Calculated properties

formula	space group	system	method	calculated band gap E_g [eV]
PtCoLa2Ge4 (010) surface	Amm2, No. 38	thickness t = 6.4 Å	DFT-r2SCAN	0.00
IrMn3Ti3Hf	Pmmm, No. 47	-	HISS	0.00
MoV3Ta2	R-3m, No. 166	-	DFT-PBEsol	0.00
TaLaGe	-	thin film exposing the (100) face, approximately 8 Å thick, indexed in the ordered unit cell, with Y on the outermost La sites	HISS	0.00
Hf2SnSe6	P-31m	sheet, 4 layers	DFT (LDA)	0.00
Ti2HfSb (001) surface	Cmcm, No. 63	thickness t = 7.8 Å	DFT-HSE06	0.00
In4CuAg2 (001) surface	C2/m, No. 12	thickness t = 5.4 Å	DFT-HSE06	0.00
Cu2ScLaO4	C2/m, No. 12	-	DFT-HSE06	3.60
NiCo2VSi5	Imm2, No. 44	-	v2-sregTM	0.00
BaSrNi2O6	P-6m2	-	HISS+SOC	3.89
WTi (110) surface	Cmme, No. 67	thickness t = 3.9 Å	DFT-PBEsol	0.00
Au3Sb2	-	(0001) film, about 8 Å thick	HISS	0.00